Q: What does ωB97X-D3(BJ) give for the gas-phase ligand exchange PtH2(CH3)Cp + AlH3 → PtH3Cp + AlH2(CH3)?
A: The d(Pt–H) of the new bond in the first product is 1.55 angstrom, the BO_Mayer(Pt–H) of the new bond in product 1 is 0.88, the net atomic charge of Pt in the first product by Hirshfeld partitioning is 0.25 e, the length of the newly formed Al–C bond in the second product is 1.95 angstrom, the MBO(Al–C) for the new bond in the second product is 1.07 and the Hirshfeld charge of the aluminum atom in the second product is 0.52 e.